First-principles data

monoclinic HgIn₄Br₄ [C2/m] by r2SCAN+rVV10 → nearest neighbours (In–Br) 2.94 Å, nearest neighbours (Hg–In) 3.02 Å
monoclinic Tl₂MnCl₄ [P2₁/m] by r2SCAN+U+rVV10 → nearest neighbours (Mn–Cl) 2.33 Å, nearest neighbours (Tl–Cl) 3.13 Å
triclinic Ta₃WMn₈ [P1] by DFT-r2SCAN → nearest neighbours (Mn–Mn) 2.35 Å, nearest neighbours (Ta–Mn) 2.75 Å, nearest neighbours (W–Mn) 2.75 Å
U2RuGa8 [P4/mmm] by DFT-r2SCAN → nearest neighbours (Ru–Ga) 2.53 Å, nearest neighbours (Ga–Ga) 2.69 Å, nearest neighbours (U–Ga) 2.99 Å
orthorhombic LiMg₂In₃ [Cmmm] by DFT-r2SCAN → nearest neighbours (Li–In) 3.08 Å, nearest neighbours (Mg–In) 3.11 Å
InAl3(BO3)4 [R32] by DFT-r2SCAN → nearest neighbours (B–O) 1.36 Å, nearest neighbours (Al–O) 1.88 Å, nearest neighbours (In–O) 2.26 Å
tetragonal Rb₃SbO₄ [I-42m] by r2SCAN+rVV10 → nearest neighbours (Sb–O) 1.89 Å, nearest neighbours (Rb–O) 2.74 Å
monoclinic Fe₂AuBr₈ [C2/m] by r2SCAN+U+rVV10 → nearest neighbours (Fe–Br) 2.30 Å, nearest neighbours (Au–Br) 2.54 Å
monoclinic LaFeGeSi [P2₁/m] by DFT-r2SCAN → nearest neighbours (Fe–Si) 2.34 Å, nearest neighbours (Fe–Ge) 2.47 Å, nearest neighbours (La–Si) 3.06 Å
MgIn6Cl8 [R-3] by r2SCAN+rVV10 → nearest neighbours (Mg–Cl) 2.49 Å, nearest neighbours (In–Cl) 2.82 Å
CsCeMnSe3 [Cmcm] by r2SCAN+rVV10 → nearest neighbours (Mn–Se) 2.49 Å, nearest neighbours (Ce–Se) 2.98 Å, nearest neighbours (Cs–Se) 3.64 Å
tetragonal InClF₂ [P4₂/mnm] by DFT-r2SCAN → nearest neighbours (In–F) 2.09 Å, nearest neighbours (In–Cl) 2.51 Å
orthorhombic La₃Ir₄P₄ [Immm] by DFT-r2SCAN → nearest neighbours (Ir–P) 2.36 Å, nearest neighbours (La–P) 3.09 Å, nearest neighbours (La–Ir) 3.13 Å
tetragonal W₃Si₄ [I4/mmm] by DFT-r2SCAN → nearest neighbours (W–Si) 2.56 Å
tetragonal Sn₅AsTe₄ [I4] by r2SCAN+rVV10 → nearest neighbours (Sn–As) 2.79 Å, nearest neighbours (Sn–Te) 3.05 Å
K3Pm2DyTe6 [C2/m] by r2SCAN+rVV10 → nearest neighbours (Dy–Te) 3.10 Å, nearest neighbours (Pm–Te) 3.16 Å, nearest neighbours (K–Te) 3.47 Å